| crystal | symmetry | case | method | remark | result |
|---|---|---|---|---|---|
| gas-phase reaction CrO2(NH2)2 → CrO2(NH2) + NH2 | - | - | a collision-limit estimate on r²SCAN-D4//PBE0-D3(BJ) | not checked against measurements | upper bound on log10(k∞/s⁻¹) at 200 °C -13.0; upper bound on log10(k∞/s⁻¹) at 300 °C -7.6; upper bound on log10(k∞/s⁻¹) at 400 °C -3.8 |
| the aqueous oxidation of the Ge-Si bond of Ge(SiH3)(OH)2-SiH3 (a cluster model of SiGe) by HO2⁻ | - | 4 further explicit waters, etchant at 1 mol/L, multistep oxidation | LC-ωPBE-D3(BJ)/SMD//B3LYP-D4 | this method missed its lab check; ωB97M-V's barriers for Ge and SiGe are far above those from measured etch rates | activation free energy at 25 °C (largest rise from the reactants or any earlier minimum) 47.3 kJ mol⁻¹; log10 k (Eyring, per bond, k in s⁻¹, 25 °C, 1 M etchant) 4.5 |
| Hf_i near the m-HfO2(001)/a-SiO2 interface | - | distance to interface 2 = 1.1 Å, in a-SiO2, CN(O) = 5 at q = +4, CN(O) = 6 at q = -2 | HSE06 hybrid DFT | one site in one model; a metastable level; includes a wider rearrangement of the stack; the defect moves or rebonds away from this site; this method missed its lab check; includes rebonding | vertical +3→+2 transition level above the VBM of monoclinic HfO2 4.35 eV; energy gained by relaxing the defect in charge state +2 from the geometry of charge state +3 1.88 eV; ΔQ between the relaxed geometries of charge states +3 and +2 16.2 amu^½ Å |
| β-Si3N4(0001) with 6.0 OH and 6.0 NH per nm² | - | reaction Ru(tmm)(CO)3 → Ru(tmm)(CO)2* + CO (Ru(tmm)(CO)3 = tricarbonyl(trimethylenemethane)ruthenium) at a full inhibitor layer of (dimethylamino)trimethylsilane (bound by SiMe3(NMe2) + H* → SiC3H9* + C2H7N; 2.0 per nm²), 1.50 nm² cell | HSE06-D3(BJ)//r²SCAN+rVV10 | not checked against measurements; the slab has a lower form | ΔE_r for forming the adsorbed products from the non-interacting reactants 2.06 eV; reaction energy from the separated reactants to the separated products 2.07 eV |
| gaseous CrO2(OH) | - | name: hydroxodioxochromium | ωB97M-V//ωB97X-D3(BJ) | - | Cr(3d) character of the hole left by vertical ionisation 66 %; O(2p) character of the hole left by vertical ionisation 22 %; Cr(4s) character of the hole left by vertical ionisation 8 %; root-mean-square (RMS) radius of the orbital from which the electron is removed in vertical ionization 1.1 angstrom |
| chlorine-on-oxygen substitutional defect in amorphous indium-gallium-zinc oxide (In:Ga:Zn molar ratio of 2:1:2) | - | average over sites, Fermi energy at the conduction band bottom, with respect to ½Cl2 and ½O2 | DD-PBE0 | a learned potential made the glass; not checked against measurements | energy of formation for charge state +1 2.32 eV |
| As DB [one Al, one Ga, one In back-bonded] near the Al2O3/As-terminated In0.5Ga0.5As(001) interface | - | 1.1 Å into the In0.5Ga0.5As from interface 1, the upper As-terminated (001) face of In0.5Ga0.5As against Al2O3, total charge 0, reaction: among the atoms of As• + H2O, a step that breaks O-H and forms As-H | HSE06 hybrid DFT | one path at one site in one model; a more direct path may be much lower; may include a change elsewhere in the stack; not checked against measurements | ΔE‡ (forward) 0.47 eV |
| bare Ru(0001) | - | reaction Ru(EtCp)2 → C14H17Ru* + H* (by C-H scission; Ru(EtCp)2 = bis(ethylcyclopentadienyl)ruthenium) at a full inhibitor layer of butanal (bound by butanal → C4H7O* + ½ H2; 3.8 per nm²), 1.57 nm² cell | r²SCAN+rVV10 | the inhibitors move aside, over an unknown barrier | C–H distance between the reacting atoms in the transition state 1.74 angstrom; H–Ru distance between the reacting atoms in the transition state 1.66 angstrom; C–Ru distance between the reacting atoms in the transition state 2.29 angstrom |
| pair of neutral Sr and La atoms in vacuum | - | lowest electronic state found, classical scattering, repulsive part of the potential, Sr projectile on a stationary La target, lab-frame energy | scalar-relativistic r²SCAN | not checked against measurements | S_n at 163 eV 451 eV Å²; S_n at 489 eV 828 eV Å²; S_n at 1631 eV 1470 eV Å²; S_n at 4892 eV 2350 eV Å² |
| a-SiCN:H (39 at.% H, Si36N22C28H54) | - | reaction Si-N + H2 → Si-H + H-N of one molecule with one Si-N bond, one typical site, r(Si–N) = 1.77 Å, CN of attacked Si = 1 N + 3 C, CN of leaving N = 3 Si, θ(Si–N–Si) = 113°, 119° from the reacting bond | PBE0-D3(BJ) on r²SCAN+rVV10 geometries | the glass is a bond-switching model; the highest of 2 saddles | calculated gamma-point energy gap of the simulation cell at the TS geometry 5.15 eV |
| B impurity at the Σ9 (221)[1-10] symmetric tilt grain boundary in face-centered cubic Cu | - | best interstitial site found, one segregated atom per 0.77 nm² of boundary plane | r2SCAN meta-GGA | this method missed its lab check | segregation energy relative to an interstitial site in bulk Cu (negative = favorable segregation) -1.36 eV |
| Rh(CH2CHCH2)(CO)2 + SiH4 → Rh(SiH3)(CO)2 + CH3CHCH2 (silylation, gas phase) | - | - | PBE0-D3(BJ)//ωB97X-D3(BJ) | not checked against measurements | reaction enthalpy ΔH_r (298 K) 54.3 kJ mol⁻¹ |
| wurtzite AlN with Lu on 33.3% of the cation sites | - | (0001) film at 0% biaxial strain, one quasi-random Al32Lu16N48 cell, lowest unconstrained path found for polarization reversal in 48 formula units | r2SCAN meta-GGA | not checked against measurements | transition-state energy for polarization switching, relative to the initial polar state 44.8 meV per formula unit |
| alpha-quartz SiO2 | P3221, trigonal | Fe interstitial, overall spin moment 4 μB when the defect charge is +2, 3 μB when it is +1 | HSE06 hybrid DFT | such energies were too low in their lab check | E_em^vert (e⁻ capture, initial q = +2) 2.90 eV; optical ionization energy (vertical) for electron detrapping from charge +1 5.15 eV; vertical luminescence energy for valence-band hole capture, initial defect charge +1 2.67 eV; vertical photoionization energy for hole emission from charge state +2 4.93 eV |
| the gas-phase dissociative electron attachment e⁻ + AcOtBu → CH3C(O)OC(CH3)2 + CH3⁻ | - | parent molecule: tert-butyl acetate | r²SCAN-D4//ωB97X-D3(BJ) | not checked against measurements | thermochemical threshold E_th(0 K) 3.43 eV |
| the gas-phase dissociation CrI3⁺ (rearranged) → CrI2 + I⁺ | - | - | ωB97M-V//ωB97X-D3(BJ) | not checked against measurements; includes a large, rough spin-orbit shift | D(0 K) 2.85 eV |
| *Ni(CO)4 → *Ni(CO)3 + *CO on the Si-terminated (111) facet of NiSi2 | - | - | RPBE//rev-vdW-DF2 | - | apparent activation energy relative to the gas-phase reactant 1.18 eV |
| amorphous indium-zinc oxide (1:3 In:Zn) | - | In atom (neighbours O at 2.12, 2.16, 2.21, 2.23, 2.28 and 2.28 Å; nearest metal Zn at 3.05 Å; 3.59 Å from the defect) at an O vacancy (charge +1; the missing O was bonded to 2 In and 1 Zn; nearest metals Zn at 1.8 Å, In at 2.2 Å, In at 2.3 Å, Zn at 3.2 Å and Zn at 3.3 Å) | LAK on r²SCAN geometries | not checked against measurements; a learned potential made the glass; it may ionize in a larger cell; the isotropic part lacks core polarization; this form is never the stable one in HSE06 | isotropic ¹¹⁵In HFCC 41.6 MHz; ¹¹⁵In HFCC (smallest-magnitude principal component) 41.0 MHz; second-strongest principal hyperfine coupling to the indium-115 nucleus 41.2 MHz; largest-magnitude eigenvalue of the In-115 hyperfine matrix 42.5 MHz |
| a-InGaZnO (In:Ga:Zn = 3:1:2) | - | In atom (neighbours O at 2.08, 2.11, 2.13, 2.21 and 2.22 Å; H at 2.08 Å; nearest metal Zn at 3.09 Å; 2.08 Å from the defect) at interstitial H (charge 0; as H on metal; nearest metals Zn at 1.9 Å, In at 2.1 Å, In at 2.4 Å, Zn at 2.8 Å and In at 3.3 Å) | LAK on r²SCAN geometries | a learned potential made the glass; the structure isn't a minimum in HSE06; the isotropic part lacks core polarization; this form is never the stable one in HSE06 | isotropic ¹¹⁵In HFCC -218 MHz; ¹¹⁵In HFCC (smallest-magnitude principal component) -205 MHz; second-strongest principal hyperfine coupling to the indium-115 nucleus -222 MHz; largest-magnitude eigenvalue of the In-115 hyperfine matrix -228 MHz |
| Si(100)-2×1 fully covered by Br-Si-Si-Br dimers | - | one impact of a neutral 50 eV Ar atom, incident along the normal, aimed at a point 0.1 Å from the highest atom, which is Br, on a line that passes 0.10 Å from Br 2.1 Å above the top and 0.70 Å from Si at the top, slab at 0 K | r²SCAN+rVV10 on r²SCAN geometries | not checked against measurements; one trajectory, not a mean | net energy change of the relaxed slab plus any departed species at rest, relative to the pristine slab and the free projectile 6.47 eV |
| amorphous gallium-zinc oxide (2:1 Ga:Zn) | - | O atom (bonded to 2 Ga and 1 Zn; 3.21 Å from the defect) at an O vacancy (charge 0; the missing O was bonded to 3 Ga; nearest metals Ga at 1.4 Å, Ga at 1.6 Å, Ga at 2.3 Å, Ga at 3.4 Å and Zn at 3.4 Å) | r2SCAN meta-GGA | not checked against measurements; a learned potential made the glass; with the core hole its sign may differ | O 1s binding energy shift in the initial-state approximation, relative to the O mean in the pristine film -0.17 eV; initial-state contribution to the O 1s binding energy shift, referenced to the same atom with no defect present -0.16 eV |
| gaseous TaF4(NH2) | - | name: amidotetrafluorotantalum | binary-encounter-Bethe (BEB) theory on Hartree-Fock orbitals with an ωB97M-V threshold | not checked against measurements; Hartree-Fock's electronic state may differ from DFT's | total ionisation cross section σ_ion for 12 eV electrons 0.0539 Å²; total ionisation cross section σ_ion for 15 eV electrons 0.310 Å²; total ionisation cross section σ_ion for 20 eV electrons 1.12 Å²; total ionisation cross section σ_ion for 30 eV electrons 3.97 Å²; total ionisation cross section σ_ion for 50 eV electrons 7.07 Å²; total ionisation cross section σ_ion for 70 eV electrons 8.44 Å² |
| a free-standing (110) film of 6 cation layers cut from tetragonal (P42/nmc) ZrO2 | - | indexed on a 3.6 × 3.6 × 5.2 Å cell, with 2 NH3 taken up on each face per 26 Å² cell | one-shot HSE06 on r²SCAN+rVV10 orbitals and geometries | not checked against measurements | energy of the parent bulk crystal relative to the bulk monoclinic (P21/c) phase 96.6 meV per cation |
| SiF4 on the fluorinated rutile TiO2(110) surface carrying 5.2 terminal and 5.2 bridging F atoms per nm² | - | undissociated, 0.87 molecules/nm² | r²SCAN+rVV10 | the surface is metastable, as it has a lower form | minimum non-bonding separation of adsorbate Si from surface F 2.90 angstrom; largest change in Si-F bond length on adsorption 0.005 angstrom |